Crystal; System; Method; Remark; Result
bare Ir(111) surface; ordered monolayer of the thiol C4H10S (R-SH → RS* + ½ H2, R = butyl), 3.93 molecules/nm², 1 per cell; rev-vdW-DF2; this kind of calculation missed its lab check; coating thickness t (highest atom of the surface before coating to highest atom of the monolayer, H ignored) 5.4 Å
amorphous SiO2 with 4.1 OH per nm²; "reaction Mo(CO)6 → Mo(CO)5* + CO at a full inhibitor layer of 1,3-dimethylimidazol-2-ylidene (bound by IMe + H* → C5H9N2*; 0.7 per nm²), 1.45 nm² cell"; optB88-vdW//r2SCAN+rVV10; "not checked against measurements; an unconfirmed saddle; one patch of a glass that a learned potential made; the slab has a lower form"; "transition-state level, with the zero of energy at the separated reactants 0.31 eV; reaction barrier from the adsorbed state 1.05 eV; change in transition-state energy on inhibition, inhibited minus uninhibited, most favourable site on each surface 0.17 eV"
In-Zn-O in the amorphous phase (In:Zn at. ratio 1:3); "O atom (bonded to 1 In and 3 Zn; 3.97 Å from the defect) at interstitial H (charge +1; as a hydroxyl; nearest metals Zn at 2.4 Å, Zn at 2.4 Å, Zn at 2.5 Å, Zn at 2.9 Å and Zn at 2.9 Å)"; r2SCAN; "such values missed their lab check; a learned potential made the glass"; "¹⁷O quadrupolar coupling constant C_Q 1.44 MHz; ηQ 0.88"
Ti_In with added H near the a-HfO2/a-In3GaZn2O8 interface; at a depth of 3.1 Å in amorphous In3GaZn2O8 from interface 1; HISS; "one site in one model; shallow levels aren't counted"; charge state stable throughout the band gap of amorphous In3GaZn2O8 2 e